| Compound | Space group | Functional | Calculated band gap [eV] |
|---|---|---|---|
| tetragonal VTaSc2O8 | I-4 | DFT-PBEsol | 2.42 |